Computed values

formula  system  theory  remark  ¹¹⁵In quadrupolar coupling constant C_Q [MHz]  EFG tensor asymmetry
amorphous InGaZnO₄ (a-InGaZnO₄)  In atom (bonded to 6 O; 3.86 Å from the defect) at interstitial H (charge -1; as H on metal; nearest metals In at 1.8 Å, In at 1.9 Å, Ga at 3.1 Å, Ga at 3.2 Å and Zn at 3.4 Å)  DFT (r2SCAN)  such values missed their lab check, which had only other elements; a learned potential made the glass; usually not the lowest form at this charge; includes a lasting rearrangement of the glass  164  0.83